{"compound": "TiNbMo", "space_group": "P3m1, No. 156", "system": "(11-20) facet", "method": "PBEsol", "γ_surf [J/m^2]": 2.4}
{"compound": "Na3Be2ZnP3", "space_group": "Cmcm, No. 63", "method": "r2SCAN", "average volume per atom [Å^3/atom]": 18}
{"compound": "Ni6OF10", "space_group": "P-1, No. 2", "method": "r²SCAN+U", "K0 [GPa]": 109}
{"compound": "Zr16N17", "space_group": "R-3m, No. 166", "method": "r2SCAN", "density [g/cc]": 6.85, "electronic DOS g(EF) [per eV per atom]": 0.29}
{"compound": "V6Ni16Si7", "space_group": "Fm-3m, No. 225", "system": "compare: elements", "method": "LDA", "V0 (LDA) [Å^3/atom]": 10.92, "LDA-calculated formation enthalpy ΔHf at 0 K [eV atom⁻¹]": -0.530, "largest magnetic moment on any atom from DFT-LDA [μB]": 0.19}
{"compound": "Ni3CdInS2", "space_group": "R-3m, No. 166", "method": "r²SCANh", "density [g/cc]": 6.93, "energy relative to the most stable decomposition products [meV atom⁻¹]": 13}
{"compound": "Zn23Be2S24", "space_group": "Cm, No. 8", "method": "r2SCAN", "theoretical energy band gap [eV]": 2.5}
{"compound": "BaPt", "space_group": "P6_3/mmc, No. 194", "method": "r2SCAN", "density [g/cc]": 9.05, "energy relative to the most stable decomposition products [meV atom⁻¹]": -43, "atomization energy per atom [eV atom⁻¹]": 4.75, "electronic DOS g(EF) [per eV per atom]": 0.25}